DFT results

Compound  Case  Method  Remark  Share of surface-reflected electrons that conserve k∥  Interband reflection probability of electrons
Al-terminated θ-CuAl2(110) roughened by a compact island of about half a monolayer of its own atoms  cut with its top layer 1.35 Å above the next (Al) layer, termination variant 1, 163 Å² surface cell  DFT-r2SCAN  not checked against measurements  0.35  0.44
CsCl-type OsAl(110) roughened by a half-monolayer strip of its own atoms between two straight steps  terrace width of about 12.7 Å, 76 Å² surface unit cell  DFT-r2SCAN  not checked against measurements; the bare face reconstructs in a wider cell  0.34  0.37
fcc Al(111) with a single N adatom per supercell  lateral cell area of 111 Å²  DFT-r2SCAN  not checked against measurements  0.55  0.06
clean, flat (111) facet of CsCl-structured NiAl with Al termination  lateral cell area of 128 Å²  DFT-r2SCAN  not checked against measurements  1  0.09
Si3N4-capped fcc Cu(111) with a thin, melt-quenched cap  layer atom density 47 per nm², sample mean (N = 2), simulation cell area 89 Å²  DFT-r2SCAN  not checked against measurements; a learned potential made the layer  0.20  0.00
atomically rough fcc Ir(111) (Ir adatoms on random lattice sites, θ = 0.75 ML)  average of 2 samples, 102 Å² surface supercell  DFT-r2SCAN  not checked against measurements  0.28  0.49
bcc Mo(111) roughened by a half-monolayer strip of its own atoms between two straight steps  steps about 11.6 Å apart, 103 Å² surface cell  DFT-r2SCAN  not checked against measurements  0.46  0.44
Mo/Si-terminated Cr3Si-type Mo3Si(100) with one F atom adsorbed in each surface cell  lateral cell area of 95 Å²  DFT-r2SCAN  not checked against measurements  0.79  0.41
L12 Al3Lu(111) with one adsorbed N atom per cell  120 Å² surface cell  DFT-r2SCAN  not checked against measurements  0.70  0.31
hcp Ru(11-20) under a thin melt-quenched Ta layer  layer atom density 26 per nm², sample mean (N = 2), simulation cell area 80 Å²  DFT-r2SCAN  not checked against measurements; a learned potential made the layer; so thin a layer can crystallize, which makes the result depend on the cell  0.74  0.40
Pnma Rh2Si(010) with a flat, clean surface  80 Å² surface cell  DFT-r2SCAN  not checked against measurements  1  0.33
Rh2O3-capped fcc Rh(100) with a thin, melt-quenched cap  layer atom density 43 per nm², sample mean (N = 2), simulation cell area 116 Å²  DFT-r2SCAN  not checked against measurements; a learned potential made the layer  0.24  0.51
RhAl(110) surface (CsCl prototype) with one chlorine adatom per simulation cell  lateral cell area of 100 Å²  DFT-r2SCAN  not checked against measurements; a wider cell would probably scatter more  0.92  0.06
MnP-type PdSi(010) with one adsorbed N atom per cell  137 Å² surface cell  DFT-r2SCAN  not checked against measurements  0.61  0.52
hexagonal close-packed Ru(11-20) coated with a thin melt-quenched SiC film  layer atom density 45 per nm², sample mean (N = 2), simulation cell area 80 Å²  DFT-r2SCAN  not checked against measurements; a learned potential made the layer  0.50  0.58
CsCl-type RuAl(110) with one surface Al vacancy per cell  lateral cell area of 101 Å²  DFT-r2SCAN  not checked against measurements  0.58  0.39